First-principles data

[r2SCAN+rVV10] Fe (110) bonded to baddeleyite-type ZrO2 (001): spacing = 1.34 Å
[r2SCAN+rVV10] Cu (001) bonded to WO3 (010): spacing = 1.49 Å